LAK on r2SCAN geometries predicts that an O atom (bonded to 3 In and 1 Zn; 3.33 Å from the defect) at an O vacancy (charge +2; the missing O was bonded to 1 In, 1 Ga and 1 Zn; nearest metals Zn at 2.3 Å, In at 2.6 Å, Ga at 2.7 Å, Zn at 3.2 Å and In at 3.4 Å) in amorphous InGaZnO4 (remark: such values missed their lab check; a learned potential made the glass) has an electric quadrupole coupling constant C_Q of the O-17 nucleus of 4.11 MHz.

RPBE-D3//r2SCAN+rVV10 gives HexSH adsorbed on amorphous HfO2 with 6.7 OH per nm² (not dissociated, surface concentration 0.84E14 cm-2) (remark: not checked against measurements; one small patch, and a learned potential made the glass) an energy of adsorption, negative when adsorption is favorable of -1.20 eV.

r2SCAN gives Sc2RuIn (P4/mmm) (r2SCAN-optimized geometry) a Sharvin conductance per unit area through the (001) plane of 0.476 ×10¹⁵ S/m², a Sharvin conductance per unit area through the (100) plane of 0.307 ×10¹⁵ S/m², a Sharvin conductance per unit area through the (110) plane of 0.349 ×10¹⁵ S/m², a Sharvin conductance per unit area through the (101) plane of 0.382 ×10¹⁵ S/m² and a Sharvin conductance per unit area through the (111) plane of 0.388 ×10¹⁵ S/m².

transition-state theory on HSE06-D3(BJ)//r2SCAN+rVV10 gives the reaction [C5H13O2Si]* + Mo(PhEt)2 → [C5H13O2Si]Mo(PhEt)* + PhEt (Mo(PhEt)2 = bis(ethylbenzene)molybdenum) at a full inhibitor layer of trimethoxy(propyl)silane (bound by Si(nPr)(OMe)3 + H* → SiC5H13O2* + CH4O; 2.8 per nm²), less one molecule per cell, on amorphous SiO2 with 4.1 OH per nm² (1.45 nm² cell, gas at 10 Pa) (remark: not checked against measurements; from a constrained structure, not a true saddle; one patch of a glass that a learned potential made; the constraint may raise the top; the slab has a lower form; with estimated vibrations) a log10(r_net / s⁻¹) per site at 150 °C, competing reactions neglected of -26.6, a log10(r_net / s⁻¹) per site at 250 °C, competing reactions neglected of -21.9 and a log10(r_net / s⁻¹) per site at 350 °C, competing reactions neglected of -18.7.